DFT results

gas-phase fragmentation reaction [W(CO)5(NH3)]⁺ → [NH3]⁺ + W(CO)5
functional: ωB97M-V//ωB97X-D3(BJ)
remark: not checked against measurements; far from the other functionals
dissociation energy at 0 K: 4.35 eV

fragmentation of gaseous CHFI⁺ to CFI⁺ and a neutral H atom
functional: ωB97M-V//ωB97X-D3(BJ)
remark: not checked against measurements
dissociation energy at 0 K: 4.59 eV

TiF2(OH)⁻ formation by gas-phase elimination of atomic F from TiF3(OH)⁻
functional: ωB97M-V//ωB97X-D3(BJ)
remark: not checked against measurements
dissociation energy at 0 K: 6.26 eV

gas-phase fragmentation reaction [Co(CO)(NO)(PH3)]⁺ → [CO]⁺ + Co(NO)(PH3)
functional: ωB97M-V//ωB97X-D3(BJ)
remark: not checked against measurements; spin-contaminated
dissociation energy at 0 K: 8.84 eV

the gas-phase dissociation TaF4(NH2)⁺ → TaF3(NH2) + F⁺
functional: ωB97M-V//ωB97X-D3(BJ)
remark: not checked against measurements
dissociation energy at 0 K: 13.63 eV

the gas-phase dissociation Si(SiH3)2⁻ → Si(SiH3)⁻ + SiH3
functional: ωB97M-V//ωB97X-D3(BJ)
remark: not checked against measurements
dissociation energy at 0 K: 3.04 eV

the gas-phase dissociation InMe(OEt)⁺ → In(OEt)⁺ + CH3
functional: ωB97M-V//ωB97X-D3(BJ)
remark: not checked against measurements
dissociation energy at 0 K: 2.45 eV

gas-phase dissociation InH2(NMe2)⁺ → InH(NMe2)⁺ + H
functional: ωB97M-V//ωB97X-D3(BJ)
remark: not checked against measurements
dissociation energy at 0 K: 2.20 eV

the gas-phase dissociation dmp⁺ (rearranged) → (CH3)2NCH2CHCH2⁺ + H, parent molecule: 3-dimethylaminopropyl radical
functional: ωB97M-V//ωB97X-D3(BJ)
remark: not checked against measurements
dissociation energy at 0 K: 4.13 eV

gas-phase dissociation PhSH⁺ → Ph + SH⁺, parent molecule: benzenethiol
functional: ωB97M-V//ωB97X-D3(BJ)
remark: not checked against measurements
dissociation energy at 0 K: 5.94 eV

gas-phase dissociation InCpCl2⁻ (rearranged) → InCpCl + Cl⁻
functional: ωB97M-V//ωB97X-D3(BJ)
remark: not checked against measurements
dissociation energy at 0 K: 2.08 eV

gas-phase dissociation SiEt(OMe)2⁺ → SiEt(OMe)⁺ + OCH3
functional: ωB97M-V//ωB97X-D3(BJ)
remark: not checked against measurements
dissociation energy at 0 K: 5.19 eV